Q: What does the study of doping limits (r2SCAN, against HSE06's band edges) give for KSbO2 (C2/c)?
A: The p-type doping limit relative to the valence band maximum is 0.33 eV, the n-type pinning energy below the CBM is 0.10 eV and the lower of the n-type and p-type doping limits is 0.10 eV.